When Ni2Cu4Al [R3m] (-1.6% biaxial strain in the (0001) plane) is calculated with HSE06 (remark: doubtful), the spin polarisation of the electronic states near the Fermi level is -13.02 %.